Calculations on Sn₂Ca₆O in P-3m1 with MACE-MPA-0 (machine-learned potential) yield a Voigt–Reuss–Hill shear modulus of 25.07 GPa, a polycrystalline Young's modulus (Hill) of 61.81 GPa, an elastic stiffness c11 of 84.39 GPa, an elastic stiffness c12 of 26.39 GPa, an elastic stiffness c13 of 14.65 GPa and an elastic stiffness c33 of 70.21 GPa. Calculations on Ge₇C in Pmm2 with PET-OMat-S (machine-learned potential) yield a Voigt–Reuss–Hill shear modulus of 49.53 GPa, a polycrystalline Young's modulus (Hill) of 119.9 GPa, an isotropic Poisson ratio (VRH) of 0.210 and a Vickers hardness (empirical model) of 7.478 GPa. Calculations on ZnK₄AsP in R3m with PBEsol yield a Voigt–Reuss–Hill shear modulus of 8.32 GPa, a polycrystalline Young's modulus (Hill) of 21.53 GPa, a maximum phonon frequency at Γ (simulation cell) of 393.6 cm-1, a formation energy referenced to the R-3m phases of K₄ZnP₂ and K₄ZnAs₂ of 0.867 meV atom⁻¹, an isotropic Poisson ratio (VRH) of 0.294 and a speed of sound (longitudinal, polycrystalline) of 3.554 km/s. With EAM (force field), we obtain for CuPt₁₄Ta in P4/mmm a Voigt–Reuss–Hill shear modulus of 60.93 GPa, a polycrystalline Young's modulus (Hill) of 169.7 GPa, an elastic stiffness c11 of 355.7 GPa, an elastic stiffness c12 of 195.1 GPa, an elastic stiffness c13 of 238.6 GPa and an elastic stiffness c33 of 318.5 GPa. Calculations on W₃VNb₄ in Cmmm with MACE-MPA-0 (machine-learned potential) yield a Voigt–Reuss–Hill shear modulus of 71.56 GPa, a polycrystalline Young's modulus (Hill) of 195.1 GPa, a maximum phonon frequency at Γ (simulation cell) of 258.3 cm-1, a formation energy referenced to the Cmmm phases of V₅W₃ and Nb₅W₃ of 23.75 meV atom⁻¹, an isotropic Poisson ratio (VRH) of 0.363 and a speed of sound (longitudinal, polycrystalline) of 5.256 km/s. Calculations on Mg2Zn3O5 in C2 with MACE-MPA-0+D3(BJ) (machine-learned potential) yield a Voigt–Reuss–Hill shear modulus of 41.95 GPa, a polycrystalline Young's modulus (Hill) of 113.8 GPa, an isotropic Poisson ratio (VRH) of 0.357, a speed of sound (longitudinal, polycrystalline) of 6.478 km/s, an isotropic aggregate V_S of 3.057 km/s and a Debye temperature from elastic wave velocities of 447.2 K. Calculations on CaF2 in P42/mnm with GAM yield a Voigt–Reuss–Hill shear modulus of 23.98 GPa, a polycrystalline Young's modulus (Hill) of 64.09 GPa, an elastic stiffness c11 of 74.36 GPa, an elastic stiffness c12 of 62.38 GPa, an elastic stiffness c13 of 47.96 GPa and an elastic stiffness c33 of 131.0 GPa. Measurements on CaF2 (Fm-3m) find a Young's modulus of 101 GPa (single crystal, one of two crystal directions). Measurements on CaF2 (fluorite, Fm-3m) find a shear modulus of 42.72 GPa (295.5 K, Hill average of single-crystal constants, pulse ultrasonic). With PET-OMAD-S+D3(BJ) (machine-learned potential), we obtain for Cd4SeTe3 in Amm2 a Voigt–Reuss–Hill shear modulus of 12.54 GPa, a polycrystalline Young's modulus (Hill) of 34.56 GPa, an isotropic Poisson ratio (VRH) of 0.378, a speed of sound (longitudinal, polycrystalline) of 3.257 km/s, an isotropic aggregate V_S of 1.445 km/s and a Debye temperature from elastic wave velocities of 153.7 K. Calculations on Zn₂AgHf₂ in P4/mbm with PET-OMat-S (machine-learned potential) yield a Voigt–Reuss–Hill shear modulus of 57.31 GPa, a polycrystalline Young's modulus (Hill) of 146.1 GPa, an elastic stiffness c11 of 176.0 GPa, an elastic stiffness c12 of 91.02 GPa, an elastic stiffness c13 of 73.38 GPa and an elastic stiffness c33 of 152.8 GPa. With PBEsol, we obtain for LuYO₃ in R3c a Voigt–Reuss–Hill shear modulus of 68.79 GPa, a polycrystalline Young's modulus (Hill) of 179.5 GPa, an elastic stiffness c11 of 280.1 GPa, an elastic stiffness c12 of 139.8 GPa and an elastic stiffness c13 of 98.86 GPa. Calculations on Zn₂Ca₂Sr in P4/mbm with PET-OMAD-S (machine-learned potential) (remark: doubtful: it relaxed to a cell whose proportions differ from the given one's by over 8%) yield a Voigt–Reuss–Hill shear modulus of 10.47 GPa, a polycrystalline Young's modulus (Hill) of 27.80 GPa, an elastic stiffness c11 of 43.36 GPa, an elastic stiffness c12 of 17.83 GPa, an elastic stiffness c13 of 24.13 GPa and an elastic stiffness c33 of 27.86 GPa. Calculations on Al₂Ga₂PAs₃ in Pmm2 with r²SCAN yield a Voigt–Reuss–Hill shear modulus of 48.21 GPa, a polycrystalline Young's modulus (Hill) of 120.0 GPa, an isotropic Poisson ratio (VRH) of 0.244, a Vickers hardness (empirical model) of 7.280 GPa, a speed of sound (longitudinal, polycrystalline) of 5.821 km/s and an isotropic aggregate V_S of 3.386 km/s. Calculations on Cu2GeSeTe2 in Imm2 with PET-OMat-S (machine-learned potential) yield a Voigt–Reuss–Hill shear modulus of 19.76 GPa, a polycrystalline Young's modulus (Hill) of 52.65 GPa, an isotropic Poisson ratio (VRH) of 0.332, a speed of sound (longitudinal, polycrystalline) of 3.697 km/s, an isotropic aggregate V_S of 1.855 km/s and a Debye temperature from elastic wave velocities of 209.8 K. Calculations on Pt₂TiMgSr in I-4m2 with SevenNet-l3i5 (machine-learned potential) yield a Voigt–Reuss–Hill shear modulus of 19.37 GPa, a polycrystalline Young's modulus (Hill) of 53.72 GPa, an elastic stiffness c11 of 99.23 GPa, an elastic stiffness c12 of 63.57 GPa, an elastic stiffness c13 of 69.75 GPa and an elastic stiffness c33 of 107.3 GPa. With MACE-MPA-0 (machine-learned potential), we obtain for Bi₃Cd₂Sr₄Sb in Cm a Voigt–Reuss–Hill shear modulus of 14.32 GPa, a polycrystalline Young's modulus (Hill) of 36.23 GPa, a maximum phonon frequency at Γ (simulation cell) of 134.4 cm-1, a formation energy referenced to the Cmc21 phases of Sr₂CdSb₂ and Sr₂CdBi₂ of -0.642 meV atom⁻¹, an isotropic Poisson ratio (VRH) of 0.265 and a speed of sound (longitudinal, polycrystalline) of 2.666 km/s. Calculations on CoNb₃ in Pm-3n with MACE-MPA-0 (machine-learned potential) yield a Voigt–Reuss–Hill shear modulus of 67.81 GPa, a polycrystalline Young's modulus (Hill) of 183.3 GPa, an elastic stiffness c11 of 361.7 GPa, an elastic stiffness c12 of 128.3 GPa, an elastic stiffness c44 of 46.37 GPa and a maximum phonon frequency at Γ (simulation cell) of 288.2 cm-1.